At the DFT-r2SCAN level, LuPd5Al2 [I4/mmm] shows a calculated Eg of 0.00 eV.
At the DFT-r2SCAN level, Pd3RuGe4 [Pm, no. 6] shows an average distance from the Ru site to its 10 nearest neighbors of 2.717 Å.